Calculated properties

Calculations on Si2Ge2N4SO (Cm) (1 + 1 superlattice) with HSE06 yield a mean interatomic distance between germanium and its 3 nearest neighbouring atoms of 1.799 angstrom and a mean interatomic distance between silicon and its 3 nearest neighbouring atoms of 1.731 angstrom.
Calculations on Cs2SnGeCl2Br4 (Cm) (1/1 superlattice) with PBEsol yield a mean interatomic distance between germanium and its 3 nearest neighbouring atoms of 2.548 angstrom and a mean interatomic distance between tin and its 3 nearest neighbouring atoms of 2.759 angstrom.
Calculations on CaLaCu2Si2Ge2 (Amm2) (1/1 superlattice) with r2SCAN yield a mean interatomic distance between germanium and its 3 nearest neighbouring atoms of 2.444 angstrom.
Calculations on Sn2CdGeSeSTe2 (Pm) (1/1 superlattice) with r2SCAN+rVV10 yield a mean interatomic distance between germanium and its 3 nearest neighbouring atoms of 2.674 angstrom and a mean interatomic distance between cadmium and its 3 nearest neighbouring atoms of 2.939 angstrom.